DFT results

the reaction SiHCl3* → SiHCl2* + Cl* on Si-terminated TaSi2(10-12) precovered with 3.9 N(CH3)2 per nm², 1.53 nm² cell | r2SCAN+rVV10//rev-vdW-DF2 (remark: the same calculation in rev-vdW-DF2 missed its lab check on clean surfaces' barriers; the barrier may be too low, as DFT didn't follow the whole path) | E$_a$ from the adsorbed reactant: 1.33 eV | transition-state level on the energy profile, with the gas-phase reactant as zero: 0.97 eV
the reaction Al(acac)(CH3)* → Al(CH3)* + acac* on Ru(10-11), acac: acetylacetonate | rev-vdW-DF2 (remark: this method missed its lab check; the barrier may be too low, as DFT didn't follow the whole path) | E$_a$ from the adsorbed reactant: 1.09 eV
elementary step *SiH$_4$ → *SiH$_3$ + *H on the Si/Ti-terminated (131) facet of TiSi$_2$ (C54 structure, a < b < c) | rev-vdW-DF2 (remark: this method missed its lab check) | E$_a$ from the adsorbed reactant: 0.07 eV | transition-state level on the energy profile, with the gas-phase reactant as zero: -1.04 eV
CHCNH* → CHCN* + H* on Al/Cu-terminated θ-CuAl$_2$(101) | RPBE//rev-vdW-DF2 | E$_a$ from the adsorbed reactant: 0.93 eV
reaction Co(Me-amd)2* → Co(CH3NC(CH3)NCH2)(Me-amd)* + H* on Co/Si-terminated CoSi(100) precovered with 6.4 Cl per nm², 1.56 nm² cell, Me-amd: N,N'-dimethylacetamidinate | RPBE//rev-vdW-DF2 (remark: the barrier may be far too high, as the path may not begin at the reactant's lowest pose; the surface itself rearranges; the layer rearranges into a higher form than its reference, and a lower one may exist; the barrier may be too low, as DFT didn't follow the whole path; the reactant is unbound in this method, so this means little) | E$_a$ from the adsorbed reactant: 1.08 eV
the reaction CHCHCCHCC* → CCHCC* + C2H2* on Ir(100) | r2SCAN+rVV10//rev-vdW-DF2 (remark: the same calculation in rev-vdW-DF2 missed its lab check) | E$_a$ from the adsorbed reactant: 1.33 eV
the reaction cyclo[CCHCHCHCH]* → cyclo[CCCHCHCH]* + H* on Sc/Si-terminated ScSi(010) (axes c < a < b) | r2SCAN+rVV10//rev-vdW-DF2 (remark: the same calculation in rev-vdW-DF2 missed its lab check) | E$_a$ from the adsorbed reactant: 1.25 eV
the reaction MoCl5* → MoCl4* + Cl* on Si-terminated Mo3Si(110) precovered with 7.4 Cl per nm², 1.35 nm² cell | optB88-vdW//rev-vdW-DF2 (remark: the same calculation in rev-vdW-DF2 missed its lab check on clean surfaces' barriers; the layer rearranges into a higher form than its reference, and a lower one may exist) | E$_a$ from the adsorbed reactant: 1.15 eV | transition-state level on the energy profile, with the gas-phase reactant as zero: 0.15 eV
*HCHO → *HCO + *H on PF$_3$*-precovered Rh(111), 3.0 PF$_3$* nm⁻², surface cell area 1.01 nm² | r2SCAN+rVV10//rev-vdW-DF2 (remark: the same calculation in rev-vdW-DF2 missed its lab check on clean surfaces' barriers; the slab's lower magnetic state isn't used) | E$_a$ from the adsorbed reactant: 0.11 eV | reverse activation barrier from the separately adsorbed products: 0.67 eV | ΔΔE_TS (covered − clean, each vs. gas phase): -0.02 eV
reaction NiCp(NO)* → Ni(NO)* + (Cp)* on Ni-terminated δ-Ni2Si(100) (axes b < a < c) precovered with 3.8 Cl per nm², surface cell area 1.05 nm² | rev-vdW-DF2 (remark: this method missed its lab check on clean surfaces' barriers; the layer rearranges into a higher form than its reference, and a lower one may exist; an adsorbate's ring lies on the surface, and has nearly left its metal; the barrier may be too high, as the path starts above the reactants' lowest state) | E$_a$ from the adsorbed reactant: 1.25 eV
elementary step CH$_3$CCH* → CH$_2$CCH* + H* on the Al/Cu-terminated η2-CuAl(001) surface, with cell axes ordered b < c < a | RPBE//rev-vdW-DF2 (remark: the barrier may be too low, as DFT didn't follow the whole path) | E$_a$ from the adsorbed reactant: 1.42 eV | transition-state level on the energy profile, with the gas-phase reactant as zero: 0.07 eV
the reaction Si2Cl6* → 2 SiCl3* on Ni/Si-terminated NiSi(111) precovered with 1.7 CH2CHCH2 per nm², 1.16 nm² cell | r2SCAN+rVV10//rev-vdW-DF2 (remark: the same calculation in rev-vdW-DF2 missed its lab check on clean surfaces' barriers; the layer rearranges into a higher form than its reference, and a lower one may exist; DFT didn't follow the whole path) | E$_a$ from the adsorbed reactant: 1.37 eV | transition-state level on the energy profile, with the gas-phase reactant as zero: 0.70 eV
reaction tmm* → CH2CCH2* + CH2* on Hf/N-terminated HfN(100), tmm: trimethylenemethane | optB88-vdW//rev-vdW-DF2 (remark: the same calculation in rev-vdW-DF2 missed its lab check) | E$_a$ from the adsorbed reactant: 2.05 eV
bond scission in adsorbed cyclo[CH$_2$CH$_2$CHCHCH] yielding CpH(ads) and H(ads) on Ti$_5$Si$_3$(0001) with a terminating layer of Si and Ti | RPBE//rev-vdW-DF2 (remark: the program warned about an electronic state) | E$_a$ from the adsorbed reactant: 0.81 eV
CH$_3$N(CH$_3$)CH$_2$CH$_2$N(CH$_2$)CH$_2$* → CH$_3$N(CH$_3$)CH$_2$CH$_2$NCH$_2$* + CH$_2$* on Co/Si-terminated CoSi$_2$(110) | rev-vdW-DF2 (remark: this method missed its lab check) | E$_a$ from the adsorbed reactant: 0.59 eV
Al(CH$_3$)$_3$* → Al(CH$_3$)$_2$* + CH$_3$* on Al-terminated Al$_3$Ta(110) with 3.6 N(CH$_3$)$_2$ nm⁻² preadsorbed, surface cell area 1.4 nm² | optB88-vdW//rev-vdW-DF2 (remark: the same calculation in rev-vdW-DF2 missed its lab check on clean surfaces' barriers; it may split as it lands; the saddle has no imaginary mode on a rigid slab; the layer rearranges into a higher form than its reference, and a lower one may exist; the barrier may be too low, as DFT didn't follow the whole path; the saddle is mainly another motion than the bond's breaking) | E$_a$ from the adsorbed reactant: 0.88 eV